Calculated properties

1. aqueous equilibrium [TaO(OH)4(H2O)]⁻ + C6H8O7 ⇌ [Ta(C6H5O7)(OH)3]⁻ + 3 H2O, ligand, in any protonation state: citrate: LC-ωPBE-D3(BJ)/SMD//B3LYP-D4 with no outer waters (remark: not checked against measurements, and ωB97M-V/SMD's mean absolute error on binding constants is 8.1 log units) base-10 logarithm of the equilibrium constant at 25 °C 22.7
2. gas-phase reaction HfI4 + SiH(NH2)3 → HfHI3 + SiI(NH2)3, second reactant: a molecular model of a hydride on nitride; surface modeled: silicon nitride: ωB97M-V//ωB97X-D3(BJ) (remark: not checked against measurements; the saddle lies below the separated products; another of the model's groups binds in the highest saddle, which may lie too low) enthalpic barrier at 298 K from infinitely separated reactants along the singlet reaction path -5.2 kJ mol⁻¹
3. 4H-SiC, interstitial F complexed with a Si vacancy, 4H, k site of the Si sublattice, charge state -2 with S = 1/2, near-Cs symmetry: r2SCAN on HSE06 geometries summed spin population Σρ(C) 0.93 electrons, summed spin population Σρ(F) 0.04 electrons, summed spin population Σρ(Si) 0.03 electrons
4. D022 Al3Ti, Al3Ti-type structure: r2SCAN + Boltzmann transport (remark: this method missed its lab check) phonon-limited electrical resistivity along a at 673 K 24.0 uOhm cm, ρc(673 K), phonon-limited 25.9 uOhm cm, phonon-limited electrical resistivity at 673 K, averaged over directions 24.6 uOhm cm